DFT results

According to HSE, the (010) surface of Mn5Ga6 (space group Immm) (9.2 Å film) has a calculated band gap of 0.00 eV.
According to HSE, the Y$_{2}$ZrN$_{3}$(10-10) surface (space group P-3m1) (8.7 Å thick layer) has a density of states within about 0.2 eV of the Fermi level of 0.292 states/eV per atom.
According to r²SCAN, the Mg$_{3}$RuRh$_{2}$Sn$_{3}$(10-10) surface (space group P-62m) (13.0 Å thick layer) has a density of states within about 0.2 eV of the Fermi level of 0.506 states/eV per atom.
According to r2SCAN+rVV10, a two-dimensional (2D) nanosheet of ZrSn$_{2}$S$_{4}$Se$_{2}$ (space group C2/m) (2 monolayers) has an electron affinity of 5.70 eV.
According to GGA-PBEsol, the LuAu$_{4}$(1 0 0) surface (space group I4/m) (9.9 Å thick layer) has a work function of 4.71 eV.
According to HSE, the point defect Li$_{\mathrm{Mg}}$ in Mg$_{3}$Ir$_{2}$CuIn$_{3}$ (space group P-62m) (1-in-9 replacement) has a substitution energy of 0.23 eV.
According to r2SCAN+SOC, the point defect Lu$_{\mathrm{La}}$ (site 2 of 2) in La$_{3}$Pt$_{2}$Ge$_{4}$ (space group C2/m) (x_Lu = 11.1%) has a density of states within about 0.4 eV of the Fermi level of 0.469 states/eV per atom.
According to HSE, the TiTa$_{5}$W$_{6}$(0 0 1) surface (space group Immm) (6.8 Å thick layer) (remark: doubtful: it includes the strain energy of another functional's geometry) has a surface energy of 3.20 J/m².